Formula	Case	Functional	Remark	Result
(0001) face of alpha-quartz SiO₂ bearing 9.7 geminal silanols per square nanometer	etch step (*O)2SiF(OH) + HF(g) + NH3(g) → (*O)2SiF2 + H2O(g) + NH3(g) (HF replacing OH, with NH3 as the proton's relay), in-plane cell area of 1.44 nm²	RPBE//r2SCAN+rVV10	r2SCAN+rVV10 missed its lab check on barriers; a higher saddle may lie on the way; a lower adsorbed state, with the proton already passed, may exist; a proton is already shared or passed in the adsorbed state; the saddle covers only a later part of the step; the saddle may be that of another motion	ΔE‡ relative to the adsorbed reactants 0.55 eV; ΔE_overall (maximum of later-state minus earlier-state energy, incl. desorption) 0.80 eV
hydrogen-passivated Si(100)-2×1 surface with one hydrogen atom on each dimer atom	etch step (*Si)2(*SiH)SiH + HCl(g) → (*Si)2SiHCl + *SiH2 (HCl breaking the Si-Si dimer bond; biaxially strained by -2%), in-plane cell area of 1.14 nm²	HSE06-D3(BJ)//r2SCAN+rVV10 with a CCSD(T) cluster correction	r2SCAN+rVV10 missed its lab check on barriers	ΔE‡ relative to the adsorbed reactants 1.63 eV; relative TS energy (separated reactants = 0) 1.48 eV; E_a,rev 2.38 eV; overall energy barrier (largest rise from any state to a later one) 1.63 eV
clean Ge(001)-2×1	reaction Si (second layer) + Ge (top layer) → Si (top layer) + Ge (second layer) (direct exchange between the top two layers; the two bonded atoms swap places directly, with no adatom or vacancy to help), 2.56 nm² cell	HSE06-D3(BJ)//r2SCAN+rVV10	not checked against measurements	activation energy E_a 1.86 eV; E_a,rev 1.56 eV